methyl-functionalized amorphous SiO2 (model of SiOCH) with 2.8 Si-CH3/nm² and 1.4 OH/nm², reaction C-H* + RuO4 → C-(RuO4·H)* at a full inhibitor layer of HCOOH (bound by HCOOH + OH* → CHO2* + H2O; 1.4 per nm²), 1.45 nm² supercell, gas pressure 10 Pa by transition-state theory on rev-vdW-DF2//r2SCAN+rVV10 (remark: not checked against measurements; one patch of a glass that a learned potential made; the slab may have a lower form; with estimated vibrations) -> log10 of the net rate per site in s⁻¹, ignoring competing reactions (150 °C) -10.1, log10 of the net rate per site in s⁻¹, ignoring competing reactions (250 °C) -8.1, log10 of the net rate per site in s⁻¹, ignoring competing reactions (350 °C) -6.9
a-InGaZnO4 (low density, 5.24 g/cc), O atom (bonded to 2 In, 1 Ga and 1 Zn at 1.87 to 2.56 Å), defect-free quenched configuration #5 by r2SCAN with semicore states (remark: such values missed their lab check; a learned potential made the glass) -> quadrupole coupling C_Q of ¹⁷O 2.84 MHz
monoclinic HfO2 (P21/c), Mo on Hf's site, in its lowest form at each charge by r2SCAN meta-GGA (remark: the supercell may bias an open shell's anisotropy; not checked against measurements) -> slope of the formation energy with tensile biaxial strain in the (001) plane (charge -1, Fermi level at the valence band top) -31 meV/%, slope of the formation energy with tensile strain under uniaxial stress along [100] (charge -1, Fermi level at the valence band top) -67 meV/%
Al–acac bond scission (Al(acac)(CH3)2* → Al(CH3)2* + acac*) over Al/Ir-terminated IrAl(110), acac: acetylacetonate by optB88-vdW//rev-vdW-DF2 (remark: this method puts whole depositions too far uphill; a bond is so stretched that an adsorbate may be little more than its pieces) -> reaction energy (each species adsorbed separately) 0.70 eV
reaction Ru(C2H5)Cp(CO)2* + O* → Ru(cyclo[CCHCHCHCH])(C2H5)(CO)2* + OH* on Ru(10-15) by harmonic transition-state theory on r2SCAN+rVV10//rev-vdW-DF2 (remark: the same calculation in rev-vdW-DF2 missed its lab check on barriers) -> log10 of the forward rate constant in s⁻¹ (200 °C, per site at unit coverages) -1.4, log10 of the forward rate constant in s⁻¹ (300 °C, per site at unit coverages) 1.0, log10 of the forward rate constant in s⁻¹ (400 °C, per site at unit coverages) 2.7, log10 of the backward rate constant in s⁻¹ (300 °C, per site at unit coverages) -12.0